[PBEsol] cubic K₃BiTe₄ [I4̄3m] (remark: without LO-TO splitting): highest zone-center phonon frequency = 144 cm-1
[HSE06] monoclinic Ta₂NbRu₆Pt₃ [C2/m], at 8 GPa: volume = 14.2 Å³/atom
[LDA (VWN)] cubic VIrSb [F4̄3m], at 2.5 GPa: density of states within about 0.2 eV of the Fermi level = 0.832 states/eV per atom, mean Fermi velocity = 2.067 10⁵ m/s, spin polarisation near the Fermi level = 90.11 %, largest spin moment on one atom = 1.009 μB
[r²SCAN+rVV10] monoclinic PbBrI [P2₁/m], -2% biaxial strain in the (100) plane: volume = 38.8 Å³/atom
[r2SCAN] trigonal GeSe₂ [P3₁21]: volume = 27.4 Å³/atom
[r²SCAN+D3(BJ)] trigonal RbCdBiF₆ [P312], on the lattice of RbHgBiF6: mean electronic relative permittivity = 2.196, long-wavelength refractive index (mean over directions) = 1.482, birefringence (extraordinary less ordinary index) = -0.114
[HSE06] LaTi2CoIr [Cmcm]: density of states within about 0.4 eV of the Fermi level = 0.712 states/eV per atom, shear modulus (Hill average) = 25.78 GPa, Young's modulus (Hill average) = 72.45 GPa, highest zone-centre vibration of the computed cell = 319.4 cm⁻¹, Poisson's ratio (Hill average) = 0.405, longitudinal speed of sound in a polycrystal = 4.314 km/s
[DD-r²SCANH] monoclinic HgBr₃ [C2]: calculated band gap = 3.89 eV
[HSE06] Dy2AsO2 [I4/mmm], on the lattice of Sc2AsO2: net magnetic moment = 1.99 μB/atom
[HSE06] ZnSiSb2 [I-42d]: mean electron effective mass = 0.16 m_e
[PBEsol] Ba2Hf3S8 [C2/m]: static dielectric constant = 19.8
[PET-OMat-S (machine-learned potential)] hexagonal Zr₄InSiN₂ [P6̄m2]: lowest optical phonon at the zone centre (negative if imaginary) = 69.92 cm⁻¹
[HSE06] AgLa2 [P4/mmm]: calculated band gap = 0.00 eV
[GAM] HgIn4Bi4Se [R3m]: formation energy = 0.03 eV/atom
[HSE06+D3] ZnAsS3 [C2/m] (remark: without LO-TO splitting): highest zone-center phonon frequency = 445 cm-1
[rSCAN] cubic NbCu₃ [Pm3̄m]: density of states within about 0.2 eV of the Fermi level = 1.637 states/eV per atom, mean Fermi velocity = 2.098 10⁵ m/s
[PET-OMAD-S (machine-learned potential)] HfZrB4 [P6/mmm] (remark: without LO-TO splitting): highest zone-center phonon frequency = 750 cm-1
[optPBE-vdW] BiSbS2O6F2 [Pm]: calculated band gap = 3.29 eV
[r²SCAN+D3(BJ)-ATM] monoclinic Y₂Ag₂Sn [P2/m]: volume = 23.4 Å³/atom
[HISS+SOC] monoclinic La₃SbBiAs [C2/c], at 0.5 GPa: volume = 33.3 Å³/atom
[PBEsol] ScZrSnC [P-6m2]: bulk modulus = 119 GPa
[HSE12s] tetragonal CuAg [I4₁/amd]: calculated band gap = 0.00 eV
[PET-MAD-S 1.6+D3(BJ) (machine-learned potential)] trigonal ordered Ga₀.₈₇₅Al₀.₁₂₅S [P3m1], +1% uniaxial strain along [11-20], other dimensions held (remark: without LO-TO splitting): highest zone-center phonon frequency = 442 cm-1
[HSE06+D3(BJ)] MoBr6 [P-31m], at 3 GPa: calculated band gap = 0.45 eV